Computed values

crystal; space group; case; functional; remark; result
MgO; Fm-3m; complex formed by a nitrogen substitutional on oxygen and a nitrogen substitutional on oxygen; HSE06 hybrid DFT; shallow levels aren't counted; minimum stable charge -2 e
C8HN4O2Rb(101) slab; P2_1/c; terminated by OH (out of C3OH) over CN (out of CN2), half a layer of Rb2C8O2N2, N (out of CN2), 3 C (out of C3OH) and N, from the bulk band edges; r2SCAN+rVV10; -; electron affinity 4.07 eV
4H-SiC; P63mc; C on Si's site next to Si on C's site; r2SCAN meta-GGA; -; (+/0) CTL above the VBM 0.11 eV
Cd4SeS3; R3m; indium substitutional on cadmium, Wyckoff site 3a, x = 0, y = 0, z = 0; HSE06 hybrid DFT; -; "(+/0) CTL above the VBM 1.69 eV; (+/0) CTL below the CBM 0.02 eV"